[HSE06] CaCu4SbAs (space group Cmmm, no. 65): density of states N(E) averaged over approximately E_F ± 0.4 eV = 0.136 states/eV per atom
[SOGGA] W7Co6 (space group R-3m): density of states N(E) averaged over approximately E_F ± 0.4 eV = 0.905 states/eV per atom
[PBEsol] MgCd2Y3Au2Ag (space group Amm2, no. 38), ordered, space group Amm2, 67% unlike pairs: density of states N(E) averaged over approximately E_F ± 0.4 eV = 0.664 states/eV per atom
[PBEsol] Hf3Zr2VN6 (space group P3m1, no. 156), +2% biaxial strain parallel to (0001), zero out-of-plane strain: density of states N(E) averaged over approximately E_F ± 0.4 eV = 0.439 states/eV per atom, strain energy E_s = 17.62 meV per atom, average in-plane stress (tensile positive) = 12.09 GPa
[SCAN+rVV10] Mn3Se4 (space group P6_3/m, no. 176): density of states N(E) averaged over approximately E_F ± 0.4 eV = 0.602 states/eV per atom, spin polarization around the Fermi energy = -8.33 %, maximum local spin moment = 3.537 μ_B
[LDA] NbWTa2Te8 (space group Pmm2, no. 25): density of states N(E) averaged over approximately E_F ± 0.4 eV = 0.634 states/eV per atom
[WC] SrCa2Pt9 (space group R-3m): density of states N(E) averaged over approximately E_F ± 0.4 eV = 0.575 states/eV per atom
[AM05] Nb2CoAl4 (space group Cm, no. 8), non-spin-polarized: density of states N(E) averaged over approximately E_F ± 0.4 eV = 0.618 states/eV per atom
[r2SCAN+D3(BJ)] V2SnPt2Se10 (space group Cm, no. 8): density of states N(E) averaged over approximately E_F ± 0.4 eV = 0.359 states/eV per atom, spin polarization around the Fermi energy = 50.51 %, maximum local spin moment = 1.592 μ_B
[LDA] Zr3Si (space group Pm-3m): density of states N(E) averaged over approximately E_F ± 0.4 eV = 1.144 states/eV per atom
[PBEsol] Ta3VO8 (space group I-42m, no. 121): density of states N(E) averaged over approximately E_F ± 0.4 eV = 0.426 states/eV per atom, spin polarization around the Fermi energy = 70.56 %, maximum local spin moment = 1.995 μ_B
[r2SCAN-L] AgAlTe2 (silver aluminium telluride) (space group Amm2, no. 38): density of states N(E) averaged over approximately E_F ± 0.4 eV = 0.179 states/eV per atom